First-principles data

At the r2SCAN+rVV10 level, single Li atom on suspended pristine single-layer 1H-WSe2, 4% biaxial tension applied (remark: this method missed its lab check) shows a binding energy at the most stable site, relative to the free atom (positive = bound) of 1.82 eV, an energy of the transition state for crossing the sheet, with the free atom as zero of 0.63 eV, an energy at the most stable site relative to bulk Li of -0.20 eV and a transition-state energy for passing through the sheet, relative to bulk Li of 2.25 eV.

According to RPBE on r2SCAN+rVV10 geometries, Rh adatom on free-standing 1H-MoSe2 monolayer with a MoSe_3 vacancy cut from the upper face, one Mo removed with three of its Se neighbours (remark: the same calculation in r2SCAN+rVV10 missed its lab check) has a binding energy at the most stable site, relative to the free atom (positive = bound) of 5.76 eV, an energy of the transition state for crossing the sheet, with the free atom as zero of -4.76 eV, a most favourable site energy, adatom on the perfect sheet taken as zero of -3.65 eV and a saddle-point energy for permeation through the sheet, relative to an adatom on the pristine sheet of -2.65 eV.

At the RPBE on rescaled r2SCAN geometries level, the Cu_Al–Ti_Al defect pair in Al (Fm-3m, no. 225) (108-site supercell) (remark: the same calculation in r2SCAN missed its lab check on indium's pairs in Cu and Ag; takes r2SCAN's k-mesh correction, which is too large for this functional; may not be converged with the k-mesh) shows an E_bind for the most energetically favourable geometry found (positive if bound) of 0.070 eV.

At the r2SCAN+rVV10 level, one K atom on free-standing monolayer 1H-WSe2 with a vacancy of one W and three of its Se neighbours (cut from the upper face) (remark: this method missed its lab check) shows a binding energy at the most stable site, relative to the free atom (positive = bound) of 2.70 eV, an energy of the transition state for crossing the sheet, with the free atom as zero of -0.16 eV, an energy at the most stable site relative to bulk K of -1.78 eV, a transition-state energy for passing through the sheet, relative to bulk K of 0.76 eV, a most favourable site energy, adatom on the perfect sheet taken as zero of -1.48 eV and a saddle-point energy for permeation through the sheet, relative to an adatom on the pristine sheet of 1.06 eV.

According to PBEsol on rescaled r2SCAN geometries, the Al-Al pair (Al on Rh's site) in Rh (Fm-3m) (108-site supercell, 2.82 Å apart, on lattice sites 2.69 Å apart, sharing 4 host neighbours) (remark: the same calculation in r2SCAN missed its lab check on indium's pairs in Cu and Ag) has a binding energy Eb (positive values indicate an attractive interaction) of -0.168 eV.

According to RPBE on rescaled r2SCAN geometries, the Ta_Cu + H_i defect complex in Cu (Fm-3m, no. 225) (108-site supercell, 3.21 Å apart, sharing 3 host neighbours, H beside 6 Cu) (remark: not checked against measurements) has a binding energy Eb (positive values indicate an attractive interaction) of -0.127 eV.

At the rev-vdW-DF2 on r2SCAN+rVV10 geometries level, one Re atom on free-standing pristine monolayer 1H-WS2 (remark: the same calculation in r2SCAN+rVV10 missed its lab check; a second code binds it more weakly; a lower state that displaces an atom of the sheet isn't counted) shows a binding energy at the most stable site, relative to the free atom (positive = bound) of 1.65 eV.

According to rev-vdW-DF2 on r2SCAN+rVV10 geometries, one Na atom on free-standing monolayer 1H-MoTe2 with one Te vacancy in the upper face (remark: the same calculation in r2SCAN+rVV10 missed its lab check) has a binding energy at the most stable site, relative to the free atom (positive = bound) of 1.96 eV, an energy of the transition state for crossing the sheet, with the free atom as zero of 2.00 eV, a most favourable site energy, adatom on the perfect sheet taken as zero of -1.13 eV and a saddle-point energy for permeation through the sheet, relative to an adatom on the pristine sheet of 2.83 eV.

According to HSE06+rVV10 on r2SCAN+rVV10 geometries, one Na atom on free-standing pristine monolayer 1H-MoS2 (remark: the same calculation in r2SCAN+rVV10 missed its lab check) has a binding energy at the most stable site, relative to the free atom (positive = bound) of 1.46 eV and an energy of the transition state for crossing the sheet, with the free atom as zero of 6.43 eV.

At the rev-vdW-DF2 on r2SCAN+rVV10 geometries level, free-standing pristine h-BN monolayer with one Ta adatom (remark: the same calculation in r2SCAN+rVV10 missed its lab check) shows a binding energy at the most stable site, relative to the free atom (positive = bound) of 0.67 eV and an energy of the transition state for crossing the sheet, with the free atom as zero of 2.77 eV.

At the RPBE on r2SCAN+rVV10 geometries level, single Fe atom on free-standing monolayer 1H-WSe2 with a single W vacancy (remark: the same calculation in r2SCAN+rVV10 missed its lab check) shows a binding energy at the most stable site, relative to the free atom (positive = bound) of 6.79 eV and a most favourable site energy, adatom on the perfect sheet taken as zero of -5.96 eV.

At the r2SCAN+rVV10 level, K adatom on a free-standing 1H-MoSe2 monolayer containing a single top-layer Se vacancy (remark: this method missed its lab check) shows a binding energy at the most stable site, relative to the free atom (positive = bound) of 2.80 eV, an energy of the transition state for crossing the sheet, with the free atom as zero of 5.07 eV, an energy at the most stable site relative to bulk K of -1.87 eV, a transition-state energy for passing through the sheet, relative to bulk K of 5.99 eV, a most favourable site energy, adatom on the perfect sheet taken as zero of -1.18 eV and a saddle-point energy for permeation through the sheet, relative to an adatom on the pristine sheet of 6.68 eV.

According to r2SCAN+rVV10, one V atom on free-standing monolayer h-BN with a single B vacancy whose 3 rim atoms are replaced by O (remark: this method missed its lab check) has a binding energy at the most stable site, relative to the free atom (positive = bound) of 0.90 eV, an energy of the transition state for crossing the sheet, with the free atom as zero of 0.89 eV, an energy at the most stable site relative to bulk V of 4.01 eV, a transition-state energy for passing through the sheet, relative to bulk V of 5.80 eV, a most favourable site energy, adatom on the perfect sheet taken as zero of -0.23 eV and a saddle-point energy for permeation through the sheet, relative to an adatom on the pristine sheet of 1.55 eV.

According to rev-vdW-DF2 on r2SCAN+rVV10 geometries, Al adatom on free-standing O-doped 1H-WSe2 monolayer (one upper-face Se replaced by O) (remark: the same calculation in r2SCAN+rVV10 missed its lab check) has a binding energy at the most stable site, relative to the free atom (positive = bound) of 1.69 eV, an energy of the transition state for crossing the sheet, with the free atom as zero of 1.65 eV, a most favourable site energy, adatom on the perfect sheet taken as zero of -0.80 eV and a saddle-point energy for permeation through the sheet, relative to an adatom on the pristine sheet of 2.54 eV.

At the HSE06+rVV10 on r2SCAN+rVV10 geometries level, one Cu adatom on a free-standing one-layer h-BN sheet with a single B vacancy whose 3 rim atoms are O in place of the host atoms (remark: the same calculation in r2SCAN+rVV10 missed its lab check) shows a binding energy at the most stable site, relative to the free atom (positive = bound) of 0.28 eV, an energy of the transition state for crossing the sheet, with the free atom as zero of 2.27 eV, a most favourable site energy, adatom on the perfect sheet taken as zero of -0.02 eV and a saddle-point energy for permeation through the sheet, relative to an adatom on the pristine sheet of 2.52 eV.

According to RPBE on r2SCAN+rVV10 geometries, single Ir atom on free-standing graphene with a six-atom vacancy (one ring removed) whose 6 edge atoms are each terminated by one F (remark: the same calculation in r2SCAN+rVV10 missed its lab check; a lower state that displaces an atom of the sheet isn't counted) has a binding energy at the most stable site, relative to the free atom (positive = bound) of 1.34 eV and a most favourable site energy, adatom on the perfect sheet taken as zero of -0.69 eV.

At the rev-vdW-DF2 on r2SCAN+rVV10 geometries level, single Ti adatom on suspended monolayer 1H (trigonal prismatic) MoS2 with one Mo site occupied by Nb (remark: the same calculation in r2SCAN+rVV10 missed its lab check) shows a binding energy at the most stable site, relative to the free atom (positive = bound) of 4.19 eV, an energy of the transition state for crossing the sheet, with the free atom as zero of -1.14 eV, a most favourable site energy, adatom on the perfect sheet taken as zero of -1.47 eV and a saddle-point energy for permeation through the sheet, relative to an adatom on the pristine sheet of 1.58 eV.

According to HSE06+rVV10 on r2SCAN+rVV10 geometries, one Mo adatom on free-standing monolayer h-BN with a tetravacancy (one N and its three neighbours removed) whose 6 rim atoms each hold one H (remark: the same calculation in r2SCAN+rVV10 missed its lab check; a lower state that displaces an atom of the sheet isn't counted) has a binding energy at the most stable site, relative to the free atom (positive = bound) of 0.29 eV and a most favourable site energy, adatom on the perfect sheet taken as zero of -0.05 eV.

According to RPBE on r2SCAN+rVV10 geometries, single Ta atom on freestanding pristine monolayer 1T-PtSe2 (remark: the same calculation in r2SCAN+rVV10 missed its lab check; may not be converged) has a binding energy at the most stable site, relative to the free atom (positive = bound) of 6.65 eV and an energy of the transition state for crossing the sheet, with the free atom as zero of -5.43 eV.

According to RPBE on r2SCAN+rVV10 geometries, a single Sn atom on free-standing monolayer 1H-MoS2 doped with O at both S sites of one column (remark: the same calculation in r2SCAN+rVV10 missed its lab check) has a binding energy at the most stable site, relative to the free atom (positive = bound) of 0.65 eV, an energy of the transition state for crossing the sheet, with the free atom as zero of 5.04 eV, a most favourable site energy, adatom on the perfect sheet taken as zero of -0.01 eV and a saddle-point energy for permeation through the sheet, relative to an adatom on the pristine sheet of 5.68 eV.

According to HSE06+rVV10 on r2SCAN+rVV10 geometries, single Bi atom on suspended monolayer h-BN with a six-atom nanopore (one ring missing) (remark: the same calculation in r2SCAN+rVV10 missed its lab check) has a binding energy at the most stable site, relative to the free atom (positive = bound) of 4.65 eV and a most favourable site energy, adatom on the perfect sheet taken as zero of -4.46 eV.

At the HSE06+rVV10 on r2SCAN+rVV10 geometries level, single Mn atom on free-standing monolayer 1H-WSe2 with a single W vacancy (remark: the same calculation in r2SCAN+rVV10 missed its lab check) shows a binding energy at the most stable site, relative to the free atom (positive = bound) of 6.92 eV, an energy of the transition state for crossing the sheet, with the free atom as zero of -6.91 eV, a most favourable site energy, adatom on the perfect sheet taken as zero of -6.65 eV and a saddle-point energy for permeation through the sheet, relative to an adatom on the pristine sheet of -6.64 eV.

According to HSE06+rVV10 on r2SCAN+rVV10 geometries, an Mn atom adsorbed on free-standing graphene containing a divacancy with 4 O-for-C substitutions around its edge (remark: the same calculation in r2SCAN+rVV10 missed its lab check) has a binding energy at the most stable site, relative to the free atom (positive = bound) of 0.60 eV, an energy of the transition state for crossing the sheet, with the free atom as zero of 0.95 eV, a most favourable site energy, adatom on the perfect sheet taken as zero of -0.57 eV and a saddle-point energy for permeation through the sheet, relative to an adatom on the pristine sheet of 0.98 eV.

According to RPBE on r2SCAN+rVV10 geometries, one Pd atom on free-standing pristine monolayer 1H-MoS2, at 2% biaxial tension (remark: the same calculation in r2SCAN+rVV10 missed its lab check) has a binding energy at the most stable site, relative to the free atom (positive = bound) of 1.65 eV and an energy of the transition state for crossing the sheet, with the free atom as zero of 3.00 eV.